{"compound": "splitting of NbF(g) into atomic niobium and atomic fluorine", "method": "B2GP-PLYP-D3(BJ)//ωB97X-D3(BJ)", "remark": "not checked against measurements", "BDE at 0 K [eV]": 5.89}
{"compound": "H-transfer step from adsorbed CH3CH(CH3)OH to the Rh(111) surface, CH3CH(CH3)OH* → CH3CH(CH2)OH* + H*", "method": "RPBE//rev-vdW-DF2", "intrinsic activation energy of the surface step, from the adsorbed reactant [eV]": 0.92, "TS energy vs. gas-phase reactant [eV]": 0.98}